First-principles data

- Sn2GeSi (No. 40): PBEsol enthalpy of formation 0.13 eV per atom
- Y2PbTe4 (No. 12): r2SCAN (remark: doubtful: it includes the strain energy of another functional's geometry) enthalpy of formation -1.33 eV per atom